Simulation summary

DD-PBE0 predicts that F_O in amorphous Ga-Zn oxide (Ga:Zn = 1:2) (at an O site originally bonded to Ga at 1.82 Å, Zn at 1.92 Å, Zn at 1.99 Å, Fermi level at the conduction band minimum, against ½F2 and ½O2) (remark: a learned potential made the glass; not checked against measurements; one site in one model; includes a lasting rearrangement of the glass) has a formation energy in charge state -1 of 0.25 eV. RPBE//rev-vdW-DF2 predicts that O adatom on the Rh(211) surface with an initial O areal density of 16.9 nm⁻² (1.07 nm² cell) (remark: the same calculation in rev-vdW-DF2 missed its lab check on clean surfaces; the surface itself rearranges; an adsorbed state may be short-lived; the layer has a lower arrangement that the search missed; may include a further rebuilding of the surface; the layer is metastable) has a formation energy referenced to gas-phase H₂O and H₂ of 2.01 eV and a weakening of adsorption relative to the clean surface (positive if weaker) of 1.64 eV.